* NiAs-type MoN, +2.4% uniaxial strain along [0001]: DFT (PBE) DOS within ~0.2 eV of EF 0.511 states/eV per atom, mean Fermi speed 6.554 10⁵ m/s, E_strain 10.54 meV per atom, uniaxial tensile stress (negative in compression) 14.19 GPa
* tetragonal VZrSr2O6 [P4/mmm]: DFT (PBE) DOS within ~0.2 eV of EF 0.287 states/eV per atom, spin polarization ratio near the Fermi energy 91.80 %, maximum local spin moment 1.024 μ_B
* L12 SnPt3 [Pm-3m], at 8 GPa: r2SCAN meta-GGA DOS within ~0.2 eV of EF 0.267 states/eV per atom, mean Fermi speed 3.328 10⁵ m/s
* nickeline (NiAs) [P6_3/mmc], -1% biaxial strain in the (10-10) plane: DFT (PBE) DOS within ~0.2 eV of EF 0.569 states/eV per atom, mean Fermi speed 5.339 10⁵ m/s, E_strain 1.447 meV per atom, mean in-plane normal stress in the tension-positive convention -1.583 GPa
* tetragonal AlIn2NSb2 [I-4m2]: PBEsol+D3 DOS within ~0.2 eV of EF 0.339 states/eV per atom
* orthorhombic WHfO5 [Amm2], on the lattice of TiWO5: DFT (PBEsol) (remark: doubtful) DOS within ~0.2 eV of EF 0.079 states/eV per atom
* L21 InCu2Lu: DFT (PBE) DOS within ~0.2 eV of EF 0.352 states/eV per atom, mean Fermi speed 7.006 10⁵ m/s
* hexagonal SnIn2CdO6 [P-6m2]: r2SCAN+D3(BJ) DOS within ~0.2 eV of EF 0.097 states/eV per atom
* face-centered cubic Pd: DFT (PBE) DOS within ~0.2 eV of EF 2.245 states/eV per atom, mean Fermi speed 2.748 10⁵ m/s, G_Hill 42.83 GPa, modulus of elasticity (Hill average) 118.5 GPa, C11 200.8 GPa, C12 153.1 GPa; vs experiment: shear modulus = 44.1 GPa (polycrystal, 293 K), Young's modulus = 112 GPa, C11 = 222.13 GPa (single crystal, 293 K, ultrasonic), C12 = 177.1 GPa (single crystal, 293 K, ultrasonic)
* tetragonal Pd6FeMn [P4/mmm]: DFT (PBE) DOS within ~0.2 eV of EF 0.747 states/eV per atom, spin polarization ratio near the Fermi energy -18.47 %, maximum local spin moment 3.912 μ_B
* WReS4 [P-6m2], at 6 GPa: DFT-LDA DOS within ~0.2 eV of EF 0.548 states/eV per atom
* CsCl-type AlIr, at 5 GPa: DFT (PBE) DOS within ~0.2 eV of EF 0.269 states/eV per atom, mean Fermi speed 4.527 10⁵ m/s
* rhombohedral CrTiC2 [R-3m], +1.5% biaxial strain in the (0001) plane: DFT (PBEsol) DOS within ~0.2 eV of EF 0.553 states/eV per atom, mean Fermi speed 2.673 10⁵ m/s, E_strain 7.685 meV per atom, mean in-plane normal stress in the tension-positive convention 8.974 GPa
* WTi3Si4 [Pm], at 7.5 GPa: DFT (PBE) DOS within ~0.2 eV of EF 0.548 states/eV per atom
* cubic FeNi [Pm-3m]: SCAN DOS within ~0.2 eV of EF 1.208 states/eV per atom, mean Fermi speed 3.339 10⁵ m/s, spin polarization ratio near the Fermi energy -77.64 %, maximum local spin moment 3.040 μ_B; vs experiment: Fe0.5Ni0.5 (alloy, Fm-3m): ordered moment = 2.6 μB (for Fe, neutron diffraction and magnetometry)
* tetragonal Ga2BC2 [I4/mmm]: DFT-LDA DOS within ~0.2 eV of EF 0.146 states/eV per atom